[r2SCAN] monoclinic C3Bi2Se2 (C2/m), spin polarization neglected: calculated bandgap energy = 0.0 eV
[DD-r2SCANH with spin-orbit coupling] pyrite-type ZnS2: calculated bandgap energy = 2.7 eV; vs experiment: band gap = 2.7 eV
[HSE06] monoclinic CuScSi2O6 (C2/c): calculated bandgap energy = 3.7 eV
[DD-RSH-CAM with r2SCAN's spin-orbit coupling] orthorhombic RaHfN2 (Pbca): calculated bandgap energy = 3.0 eV